Q: What does transition-state theory on r²SCAN+rVV10 give for the reaction O-H* + HfCp(NMe2)3 → O-Hf(C5H5)(NMe2)2* + HNMe2 (with further changes of bonds; HfCp(NMe2)3 = (cyclopentadienyl)tris(dimethylamido)hafnium) on TiN(111) with θ(O) = 1 at the next N sites and θ(H) = 1/3 on top of the O (in-plane cell area 0.93 nm², pressure of the gas 10 Pa) (remark: this method missed its lab check on sticking probabilities; an upper limit; no saddle was found)?
A: The log10 of the reaction probability per collision (250 °C) is 0.0.

Task: estimate the LDA on r²SCAN+rVV10 geometries result for a slab model of the orthorhombic Pca21 HfO2 (001) surface (free-standing, 12 cation layers) (Ps along c, 1 × (F⁻ adsorbed on the + face, F replacing O on the − face) per cell of area 26 Å²) (remark: not checked against measurements; rough, as the bare film leaves this phase).
Answer: energy change from the bare film (per pair of charges put on the faces, taking up HF and giving off H2O, negative if favorable) -2.629 eV

Q: What does HSE06 ΔSCF on r²SCAN+rVV10 geometries give for a Cl atom (bonded to Al; accepting an H bond from O; one of 3 alike) of intact adsorbed AlCl3 on amorphous SiO2 with a surface OH density of 4.1 nm⁻² (coverage 0.69 × 10¹⁴ cm⁻²) (remark: not checked against measurements; one small patch, and a learned potential made the glass; the surface is metastable, as it has a lower form)?
A: The core-level Cl 2p3/2 binding-energy shift (relative to Cl bonded to Al in gaseous AlCl3) is -1.32 eV.

Task: estimate the ωB97M(2)//PBE0-D3(BJ) result for the gas-phase reaction HfEt3 → HfEt2 + Et (remark: not checked against measurements).
Answer: bond dissociation enthalpy at 298 K 279.6 kJ/mol

Task: estimate the r²SCAN+rVV10 result for 1H-WSe2 monolayer, free-standing, with one top-side Se point vacancy and one Nb atom (adsorption site on approach from below) (remark: this method missed its lab check).
Answer: height above the sheet's mid-plane -1.60 Å

Task: estimate the ωB97M-V without VV10//ωB97X-D3(BJ) result for gaseous Mo(MeCp)(NO) (name: (methylcyclopentadienyl)(nitrosyl)molybdenum) (remark: not checked against measurements; a ground state's spin is unsure).
Answer: mean static electronic polarizability 18.7 Å³

Q: What does r²SCAN+rVV10//rev-vdW-DF2 give for CO2* → CO* + O* on Ir(111) precovered with 3.9 C/nm² (A = 1.03 nm²) (remark: not checked against measurements; the search may have missed a lower arrangement of the layer)?
A: The reaction energy (each species adsorbed separately) is -0.33 eV.

Q: What does transition-state theory with Eckart tunneling on ωB97M-V//ωB97X-D3(BJ) give for the gas-phase protolysis WCl5 + HCOOH → W(HCOO)Cl4 + HCl (remark: this method missed its lab check on rates; strong spin-orbit coupling is left out)?
A: The log10 of the rate constant in cm³ molecule⁻¹ s⁻¹ (100 °C, high-pressure limit) is -14.1, the log10 of the rate constant in cm³ molecule⁻¹ s⁻¹ (200 °C, high-pressure limit) is -13.9, the log10 of the rate constant in cm³ molecule⁻¹ s⁻¹ (300 °C, high-pressure limit) is -13.8 and the log10 of the rate constant in cm³ molecule⁻¹ s⁻¹ (400 °C, high-pressure limit) is -13.7.

Task: estimate the RPBE ΔSCF on r²SCAN+rVV10 geometries result for an F atom (bonded to Ti of the surface; one of 2 alike) of reacted MoF6 (split into F4Mo (on Si and Ti) and 2 × F (on Ti)) on TiSi2(001) (Strukturbericht C54, clean surface) (coverage 0.64 × 10¹⁴ cm⁻²) (remark: not checked against measurements; the thin slab distorts; the surface is metastable, as it has a lower form; other products may be lower).
Answer: core-level F 1s binding-energy shift (relative to F bonded to Mo in gaseous MoF6, after adding the adsorbate-free surface's work function) -5.65 eV

Task: estimate the r²SCAN with semicore states result for an O atom (bonded to 3 In at 2.06 to 2.15 Å) in In-Ga-Zn oxide (amorphous, 10:1:1 metal atomic ratio) (defect-free quenched configuration #3) (remark: such values missed their lab check; a learned potential made the glass).
Answer: quadrupole coupling C_Q of ¹⁷O 4.44 MHz

Task: estimate the HSE06 result for interstitial Os in diamond cubic Si (Fd-3m) (net spin 1 μB at charge +1 and 2 μB at charge 0) (remark: from an extrapolated curve; such barriers missed their lab check, and real ones can be far lower).
Answer: classical capture barrier from the configuration-coordinate curves (hole capture at charge 0) 1.26 eV

Q: What does HSE06 on r²SCAN geometries give for an In atom (with a share of the trapped electrons; neighbours O at 2.14, 2.20 and 2.38 Å; nearest metal Zn at 2.75 Å; 3.74 Å from the defect) at an O vacancy holding one H (charge -1; as H on metal; the missing O was bonded to 2 In and 1 Ga; nearest metals Ga at 1.7 Å, In at 1.9 Å, Ga at 3.3 Å, Zn at 3.6 Å and In at 3.7 Å) in amorphous InGaZnO4 with a low mass density of 4.75 g cm⁻³ (remark: such values missed their lab check, which had only other elements; a learned potential made the glass; it may ionize in a larger cell; metals trap two of the electrons, and in HSE06 such forms are almost never as stable as charge +1)?
A: The quadrupole coupling C_Q of ¹¹⁵In is 266 MHz and the field-gradient asymmetry η is 0.70.

Task: estimate the optB86b-vdW result for an antiparallel bilayer of boron phosphide on MoS2 in AbA Ac stacking (stacking listed bottom to top, anions in uppercase, layers strained to a common in-plane lattice constant) (remark: not checked against measurements).
Answer: electrostatic potential step (vacuum above minus below) 164.2 mV

Q: What does harmonic transition-state theory on r²SCAN+rVV10//rev-vdW-DF2 give for the elementary step MoOI2* + * → MoOI* + I* on Mo3Si(110) with Si termination (remark: the same calculation in rev-vdW-DF2 missed its lab check on barriers)?
A: The log10 of the forward rate constant in s⁻¹ (200 °C) is 9.3, the log10 of the forward rate constant in s⁻¹ (300 °C) is 9.9, the log10 of the forward rate constant in s⁻¹ (400 °C) is 10.3 and the log10 of the backward rate constant in s⁻¹ (300 °C, per site at unit coverages) is 11.9.

Q: What does r²SCAN+rVV10 give for vacant O site near the boundary between non-crystalline HfO2 and non-crystalline InGaZnO4 (1.5 Å into the amorphous HfO2 from interface 2, total charge 0, reaction: the O vacancy + H2 → 2 H on its cations) (remark: one path at one site in one model; not checked against measurements)?
A: The reverse barrier is 1.02 eV.

Q: What does a mean-field microkinetic model on RPBE//rev-vdW-DF2 (worse than guessing on published processes) give for Ru growth on Ru(10-15) by thermal ALD, half-cycle A: Ru(Me-amd)2(CO)2, half-cycle B: NH3 (doses: 10 Pa for 2 s then 100 Pa for 10 s, with 5 s purges, Me-amd: N,N'-dimethylacetamidinate) (remark: this model missed its lab check; every site acts as a step edge in the model; the precursor already loosens a ligand as it lands; the model has no sink for the precursor's carbon, so any that stays limits growth; unlimited, CVD-like growth from an endless supply of gas, with solid C favoured)?
A: The net Ru growth per cycle (200 °C) is 3.7 atoms/nm².

Task: estimate the PBEsol (partly with r²SCAN force constants) + T-matrix and Boltzmann transport result for a vacancy on As's site in zinc-blende AlAs (F-43m) (charge +3, no free-carrier scattering, 1e20 defects/cm³) (remark: the same calculation in r2SCAN missed its lab check on dopants that give free carriers; the defect's scattering is probably a little low; a lower structure may have been missed; this charge state may not be the stable one).
Answer: lattice thermal conductivity at 200 K 23.9 W/(m K), lattice thermal conductivity at 400 K 15.4 W/(m K) and lattice thermal conductivity at 600 K 11.8 W/(m K)

Q: What does rev-vdW-DF2 with spin-orbit coupling give for an AbA CaC AcA-stacked WS2/MoS2/WS2 heterotrilayer (bottom layer first) (stacking listed bottom to top, anions in uppercase, layers strained to a common in-plane lattice constant) (remark: not checked against measurements)?
A: The share of the conduction band minimum on layer 2 from the bottom is 72 % and the share of the conduction band minimum on layer 3 from the bottom is 12 %.

Task: estimate the r²SCAN with HSE06 band edges result for C_{Al} in wurtzite aluminum nitride (chemical potentials referenced to the elemental phases) (remark: not checked against measurements).
Answer: formation energy with Fermi level in mid gap 7.07 eV and most stable charge with Fermi level in mid gap 1 e

Task: estimate the r²SCAN result for an In atom (bonded to 4 O at 2.03 to 2.12 Å) in In-Ga-Zn oxide (amorphous, 5:1:3 metal atomic ratio) (defect-free quenched configuration #2) (remark: such values missed their lab check, which had only other elements; a learned potential made the glass).
Answer: quadrupole coupling C_Q of ¹¹⁵In -271 MHz and field-gradient asymmetry η 0.66

Q: What does ωB97M-V/SMD//B3LYP-D4 give for the Si-O bond-breaking step in wet etching of low-k SiCOH (modeled by the Si(CH3)2(OH)-OH cluster) by HF in water (plus 3 explicit H2O, etchant conc. 1 M, proceeding associatively) (remark: this method missed its lab check)?
A: The Gibbs energy of the reactant complex relative to the separated reactants (25 °C) is 21.5 kJ/mol, the Gibbs energy of the first transition state relative to the separated reactants (Si-F forms and 3 H transfers, 25 °C) is 86.9 kJ/mol, the Gibbs energy of the intermediate relative to the separated reactants (adduct, 25 °C) is 85.8 kJ/mol and the Gibbs energy of the product complex relative to the separated reactants (25 °C) is -4.9 kJ/mol.

Task: estimate the PBE0-D3(BJ)//ωB97X-D3(BJ) result for the gas-phase dissociative ionization e⁻ + GeF(NH2)3 → GeF(NH2)2 + NH2⁺ + 2 e⁻ (remark: not checked against measurements).
Answer: thermochemical threshold energy at 0 K 14.75 eV

Q: What does transition-state theory on r²SCAN+rVV10 give for the reaction Ru(tmm)(CO)3 → Ru(tmm)(CO)2* + CO* (Ru(tmm)(CO)3 = tricarbonyl(trimethylenemethane)ruthenium) at a full inhibitor layer of pyridine (bound by pyridine → C5H4N* + ½ H2; 4.7 per nm²), less one molecule per cell, on clean (110) facet of W (in-plane cell area 1.48 nm², pressure of the gas 10 Pa) (remark: not checked against measurements; from a constrained structure, not a true saddle; with estimated vibrations)?
A: The log10 of the prefactor of the reaction from the adsorbed state in s⁻¹ (250 °C) is 10.4 and the log10 of the rate constant of the reaction from the adsorbed state in s⁻¹ (250 °C) is -5.6.

Task: estimate the PBEsol result for polar orthorhombic Hf0.5Zr0.5O2 (space group 29) with cation-site Gd at 18.8% and compensating O vacancies on 4.69% of the O sublattice (no applied stress, random alloy modelled by one Hf13Zr13Gd6O61 SQS, single-domain, axis convention: 1 the longest axis, 3 parallel to P on the fluorite-referenced branch) (remark: not checked against measurements; the polar phase is strongly distorted; a more distorted form of the stress-free polar phase is lower).
Answer: piezoelectric constant d33 -1.3 pm/V, piezoelectric constant d31 3.6 pm/V, piezoelectric constant d32 -1.8 pm/V, piezoelectric constant d15 1.7 pm/V, piezoelectric constant d24 11.6 pm/V and piezoelectric constant d33,f of a clamped film (along c) -0.91 pm/V

Task: estimate the RPBE + dilute-defect thermodynamics with r²SCAN vibrations result for Si_{Mo} in pentamolybdenum trisilicide (Mo5Si3) (I4/mcm) (Wyckoff site with 4 equivalent positions per conventional cell, point symmetry -42m) (remark: not checked against measurements).
Answer: log10 of the equilibrium concentration per lattice site at 400 °C (stoichiometric crystal) -9.1, log10 of the equilibrium concentration per lattice site at 400 °C (0.2 at.% excess Mo) -14.4 and log10 of the equilibrium concentration per lattice site at 400 °C (0.2 at.% excess Si) -2.7

Task: estimate the dielectric-dependent range-separated hybrid r²SCAN result for B substituting for S in free-standing monolayer 1T-HfS2 (remark: depends on the cell's size; such values missed their lab check).
Answer: transition level above valence band (0/-2) 2.48 eV, transition level below conduction band (0/-2) 0.58 eV and transition level relative to the vacuum level (0/-2) -5.02 eV

Task: estimate the ωB97M-V//ωB97X-D3(BJ) result for the GeF⁺ + Cl dissociation pathway of isolated GeFCl⁺ (remark: not checked against measurements).
Answer: dissociation energy at 0 K 0.93 eV

Q: What does r²SCAN ΔSCF give for an O atom (neighbours Ga at 1.87 Å (which has 4 O), Ga at 1.89 Å (6 O), In at 2.11 Å (5 O); 2.99 Å from the defect) at an O vacancy holding one H (charge -1; as H on metal; the missing O was bonded to 2 Ga and 1 Zn; nearest metals Zn at 1.9 Å, Ga at 2.0 Å, Ga at 2.7 Å, Ga at 3.2 Å and In at 3.4 Å) in In-Ga-Zn oxide (amorphous, 1:3:2 metal atomic ratio) (remark: not checked against measurements; a learned potential made the glass; metals trap two of the electrons, and in HSE06 such forms are almost never as stable as charge +1; without the cell's charged background, about 0.2 eV higher per unit of positive charge)?
A: The core-level O 1s binding-energy shift (relative to its element's mean in the defect-free film) is -0.14 eV.

Q: What does HISS give for a regular Si-O bond near the interface of HfO2/SiO2 on Si(001) (1.7 Å into the amorphous SiO2 from interface 1, the upper (001) face of Si against SiO2, total charge 0, reaction: among the atoms of Si-O + H2O, a step that breaks Hf-O and O-H and forms O-H and Si-O) (remark: one path at one site in one model; a more direct path may be much lower; an end point may not be fully relaxed; not checked against measurements)?
A: The forward barrier is 3.19 eV and the reverse barrier is 0.66 eV.

Q: What does RPBE//rev-vdW-DF2 give for the reaction Pt(acac)* → Pt(CH3C(O)CHC(CH2)O)* + H* on Si-terminated PtSi(011) (axes b < a < c) (acac: acetylacetonate) (remark: this method puts whole depositions too far uphill)?
A: The reaction energy (each species adsorbed separately) is -0.07 eV.

Task: estimate the PBEsol on r²SCAN geometries result for Pt_{Ta} in tantalum carbide (TaC) (Fm-3m) (remark: not checked against measurements).
Answer: solution energy (against bulk Pt and bulk Ta) 5.39 eV

Task: estimate the r²SCAN result for interstitial H in amorphous In-Ga-Zn oxide (In:Ga:Zn = 5:1:6) (mean over O sites bonded to 1 In + 2 Zn) (remark: a learned potential made the glass; not checked against measurements).
Answer: energy relative to the average O site (charge +1) -0.30 eV